Calculated properties

- HfO₂ in space group Pca2₁ (No. 29), (001) orientation, -3% biaxial strain, uniform P reversal, SA pathway (O across the cation planes) via Pbcm: r²SCAN+rVV10 (remark: not checked against measurements) ferroelectric switching barrier 155.3 meV per formula unit, Ps along c (ΔP/2) 66.0 μC cm⁻²